Ba₅GeSb₂ in Pnma, no. 62 by r2SCAN+rVV10 -> VB1–VB2 splitting 0.00 eV
Mn₇N₂Sn in P4/mmm, no. 123 by r²SCAN -> real part of the relative permittivity at 633 nm 1.9, dielectric loss factor ε″ at 633 nm wavelength 17